DFT results

* the reaction Mo((CH3)3CN)(NH3)* → Mo((CH3)3CN)(NH2)* + H* on Mo/N-terminated β-Mo2N(001): optB88-vdW//rev-vdW-DF2 (remark: this method puts whole depositions too far uphill; the program warned about an electronic state) ΔE of reaction with adsorbates at infinite separation -1.39 eV
* bare Ru(0001), reaction RuCp2 → C10H9Ru* + H* (by C-H scission; RuCp2 = bis(cyclopentadienyl)ruthenium) at a full inhibitor layer of bis(dimethylamino)dimethylsilane (bound by SiMe2(NMe2)2 → SiC6H17N2* + ½ H2; 1.9 per nm²), 1.57 nm² cell: rev-vdW-DF2//r2SCAN+rVV10 (remark: not checked against measurements; the inhibitors move aside, over an unknown barrier) reaction energy from the separated reactants to the adsorbed products 0.26 eV
* amorphous SiO2 with 4.1 OH per nm², carrying the product of O-H* + Ru(EtCp)(dmpd) → O-Ru(EtCp)* + Hdmpd, reaction Ru(EtCp)* + H2 → RuH(EtCp)* + H* (with that H on an atom that held the fragment), simulation cell cross-section 1.45 nm²: rev-vdW-DF2//r2SCAN+rVV10 (remark: not checked against measurements; one patch of a glass that a learned potential made; the precursor's own reaction is doubtful; the product is barely a minimum; the reference surface isn't in its lowest form; the reference surface relaxed to a lower form; the slab has a lower form) reaction energy from the separated reactants to the adsorbed products 0.50 eV
* SiH₂N(CH₃)₂_ad → SiHN(CH₃)₂_ad + H_ad on RhSi(011) (MnP-type, Si-terminated, axes b < a < c): r2SCAN+rVV10//rev-vdW-DF2 (remark: not checked against measurements) ΔE of reaction with adsorbates at infinite separation 0.06 eV
* cyclo[CH₂CH₂CH₂CH₂CH]* → cyclo[CH₂CH₂CH₂CHCH]* + H* on Al-terminated θ-CuAl₂(001): RPBE//rev-vdW-DF2 (remark: not checked against measurements) ΔE of reaction with adsorbates at infinite separation 0.31 eV
* Ge(100)-(2×1), OH + H on every dimer, non-alternating (all OH on the same side of the dimer row), reaction O-H* + Hf(NEtMe)4 → O-Hf(NEtMe)3* + HNEtMe (first ligand exchange), periodic surface cell, 1.28 nm²: HSE06-D3(BJ)//r2SCAN+rVV10 (remark: not checked against measurements) reaction energy ΔE, separated reactants → separated products -1.78 eV, reaction energy at the most stable site found, from separated reactants to separated products -1.80 eV, ΔE_rxn from the separated reactants to the adsorbed products, prior to desorption -2.34 eV, energy required to desorb the gaseous product 0.56 eV
* reaction CoCp(CO)* → Co(Cp)* + CO* on Al/Co-terminated CoAl(110): optB88-vdW//rev-vdW-DF2 (remark: this method puts whole depositions too far uphill) ΔE of reaction with adsorbates at infinite separation -0.36 eV
* otherwise H-covered 4H-SiC(000-1) with bilayer steps, reaction SiH3Cl(g) → SiH3* + Cl* (dissociative adsorption) at two neighbouring atoms of a step's edge (bare Si and bare Si), 2.62 nm² cell: ωB97M-V//r2SCAN+rVV10 (remark: not checked against measurements; a structure isn't fully relaxed; its electronic state is in doubt) reaction energy relative to the separated reactants -3.61 eV
* the reaction Ti(CH3CH(CH3)O)4(NH2)* → Ti(CH3CH(CH3)OH)(CH3CH(CH3)O)3(NH)* on N/Ti-terminated TiN(100): r2SCAN+rVV10//rev-vdW-DF2 (remark: this method puts whole depositions too far uphill) ΔE of reaction with adsorbates at infinite separation 1.48 eV
* decomposition of surface-bound CH₃C(C)C(CH)CH₃ to CH₃C(C)C(C)CH₃* and H* on Ru/Si-terminated CsCl-type RuSi (110): r2SCAN+rVV10//rev-vdW-DF2 (remark: not checked against measurements) ΔE of reaction with adsorbates at infinite separation 0.04 eV
* CHNH₂* → CNH₂* + H* on Al/Rh-terminated RhAl(110): rev-vdW-DF2 (remark: not checked against measurements) ΔE of reaction with adsorbates at infinite separation -0.22 eV
* elementary step CH₃CHCHC* + * → CH₂CHCHC* + H* on W(110): r2SCAN+rVV10//rev-vdW-DF2 (remark: not checked against measurements) ΔE of reaction with adsorbates at infinite separation -0.86 eV
* surface decomposition of SiH₂F* to SiH₂* + F* on the Si termination of Mo₅Si₃(110): rev-vdW-DF2 (remark: not checked against measurements) ΔE of reaction with adsorbates at infinite separation 0.58 eV
* Ir(111)-mediated dissociation AlH(N(CH₃)₃)_ad → Al(N(CH₃)₃)_ad + H_ad: optB88-vdW//rev-vdW-DF2 (remark: this method puts whole depositions too far uphill; a bond is so stretched that an adsorbate may be little more than its pieces) ΔE of reaction with adsorbates at infinite separation 0.00 eV
* the reaction MoCpCl2* → MoCpCl* + Cl* on Mo(110): RPBE//rev-vdW-DF2 (remark: this method puts whole depositions too far uphill) ΔE of reaction with adsorbates at infinite separation -0.52 eV
* Al(CH₂CHCH₂)(CH₃)₂* dissociation into Al(CH₃)₂* and CH₂CHCH₂* on the Al/Ir-terminated IrAl(110) surface: RPBE//rev-vdW-DF2 (remark: this method puts whole depositions too far uphill) ΔE of reaction with adsorbates at infinite separation -0.46 eV
* pristine Cu(111), reaction RuCp2 → C10H9Ru* + H* (by C-H scission; RuCp2 = bis(cyclopentadienyl)ruthenium), simulation cell cross-section 0.88 nm²: RPBE//r2SCAN+rVV10 (remark: not checked against measurements) energy of the adsorbed products relative to the separated reactants, with surface annealing 1.32 eV
* CH₄* → CH₃* + H* on Ni/Si-terminated NiSi(111): RPBE//rev-vdW-DF2 (remark: not checked against measurements) ΔE of reaction with adsorbates at infinite separation -0.73 eV
* reaction Al(dmap)Cl* → Al(dmap)* + Cl* on Al/Ni-terminated NiAl(110), dmap: 1-dimethylamino-2-propoxide: RPBE//rev-vdW-DF2 (remark: this method puts whole depositions too far uphill) ΔE of reaction with adsorbates at infinite separation 0.73 eV
* amorphous HfO₂ with 6.7×10¹⁴ OH/cm², reaction O-H* + Hf(MeCp)2Me2 → O-Hf(MeCp)2Me* + CH4 (Hf(MeCp)2Me2 = dimethylbis(methylcyclopentadienyl)hafnium) at a full inhibitor layer of (dimethylamino)trimethylsilane (bound by SiMe3(NMe2) + H* → SiC3H9* + C2H7N; 2.5 per nm²), less one molecule per cell,, simulation cell cross-section 1.19 nm²: ωB97M-V//r2SCAN+rVV10 (remark: not checked against measurements; one patch of a glass that a learned potential made; other bonds change too) reaction energy from the separated reactants to the adsorbed products -2.70 eV, overall reaction energy, separated reactants to separated products -2.52 eV
* hydrogenated amorphous Si network (H₁₂Si₁₀₈) in which 10% of the atoms are H, reaction Si-H + H2O → Si-OH + H2 of one molecule with one Si-H bond, at one 1.5 Å bond picked for a low product, with the attacked Si bonded to 1 H and 3 Si, and the leaving H to 1 Si: PBE0-D3(BJ) on r2SCAN+rVV10 geometries (remark: the same calculation in r2SCAN+rVV10 missed its lab check on reaction energies; a learned potential made the glass; some cells of the glass have a lower form) reaction energy ΔE (from the isolated molecule and bare glass, byproduct released as gas, negative if favorable) -0.55 eV
* amorphous Ta₂O₅ with 4.7×10¹⁴ OH/cm², reaction Ru(tmm)(CO)3 → Ru(tmm)(CO)2* + CO (Ru(tmm)(CO)3 = tricarbonyl(trimethylenemethane)ruthenium) at a full inhibitor layer of trimethoxy(propyl)silane (bound by Si(nPr)(OMe)3 + H* → SiC5H13O2* + CH4O; 1.6 per nm²), simulation cell cross-section 1.27 nm²: ωB97M-V//r2SCAN+rVV10 (remark: not checked against measurements; one patch of a glass that a learned potential made; the slab has a lower form) reaction energy from the separated reactants to the adsorbed products 0.19 eV, overall reaction energy, separated reactants to separated products 0.52 eV
* formation of 2 H* from surface-bound H₂ on the (111) facet of Rh with an adlayer of 1.3 acetylacetonate ligands per nm², 1.57 nm² cell, acac: acetylacetonate: rev-vdW-DF2 (remark: not checked against measurements; it may split as it lands) ΔE of reaction with adsorbates at infinite separation -0.57 eV
* non-crystalline AlN, reaction Al-N + HBr → Al-Br + H-N of one molecule with one Al-N bond, for one representative 1.87 Å Al–N bond, attacked Al coordinated by 4 N, leaving N by 3 Al, at 110° and 114° to the breaking bond: PBE0-D3(BJ) on r2SCAN+rVV10 geometries (remark: the same calculation in r2SCAN+rVV10 missed its lab check on reaction energies; a learned potential made the glass; other bonds change too; the search is unsure in glasses with a metal; the molecule falls apart with no barrier; the attacked bond doesn't fully break) overall reaction energy from the free gas molecule and guest-free glass to the product (negative if downhill) 2.70 eV
* reaction C2H6* → C2H5* + H* on Si-terminated ZrSi2(021) (axes c < a < b): r2SCAN+rVV10//rev-vdW-DF2 (remark: not checked against measurements) ΔE of reaction with adsorbates at infinite separation -0.96 eV
* amorphous hydrogenated silicon carbonitride (a-SiCN:H) containing 39 at.% hydrogen (Si₃₆N₂₂C₂₈H₅₄ model), reaction Si-H + NH3 → Si-NH2 + H2 of one molecule with one Si-H bond, one representative 1.47 Å bond, attacked Si coordinated by 1 H and 3 N, leaving H by 1 Si: rev-vdW-DF2 on r2SCAN+rVV10 geometries (remark: the same calculation in r2SCAN+rVV10 missed its lab check on reaction energies; the glass is a bond-switching model) reaction energy ΔE (from the isolated molecule and bare glass, byproduct released as gas, negative if favorable) -0.32 eV
* Co(CH₂CHCH₂)(CO)* → Co(CO)* + CH₂CHCH₂* on Co/Si-terminated CoSi(100) with 12.8 Si/nm² preadsorbed, cell cross-section 1.17 nm^2: RPBE//rev-vdW-DF2 (remark: this method puts whole depositions too far uphill; the surface itself rearranges) ΔE of reaction with adsorbates at infinite separation -0.44 eV
* reaction Co(Me-amd)2* → Co(CH3NC(CH3)NCH2)(Me-amd)* + H* on Co(0001), Me-amd: N,N'-dimethylacetamidinate: optB88-vdW//rev-vdW-DF2 (remark: this method puts whole depositions too far uphill) ΔE of reaction with adsorbates at infinite separation 0.06 eV
* bare cubic TaN(100), distorted, reaction HfI4 → HfI3* + I*, simulation cell cross-section 1.54 nm²: optB88-vdW//r2SCAN+rVV10 (remark: not checked against measurements; a structure isn't fully relaxed; its electronic state is in doubt; the ideal slab's distortion is peculiar to this cell; the product is barely a minimum) reaction energy from the separated reactants to the adsorbed products -3.43 eV
* adsorbate-free Si(001)-(2×1), reaction PH3(g) → PH2* + H* (dissociative adsorption) at neighbouring atoms of two dimers in one row (bare Si and bare Si), periodic surface cell, 2.36 nm²: r2SCAN+rVV10 (remark: not checked against measurements; the path was followed in a higher electronic state) reaction energy relative to the separated reactants -2.26 eV
* SiI₃OH(ads) → SiI₃(ads) + OH(ads) on Si-terminated t-MoSi₂(112): r2SCAN+rVV10//rev-vdW-DF2 (remark: not checked against measurements) ΔE of reaction with adsorbates at infinite separation -1.34 eV
* reaction Ti(N(CH3)2)(Cp)* → Ti(N(CH3)2)* + (Cp)* on Si-terminated C54-TiSi2(111): rev-vdW-DF2 (remark: this method puts whole depositions too far uphill; the surface itself rearranges) ΔE of reaction with adsorbates at infinite separation 1.00 eV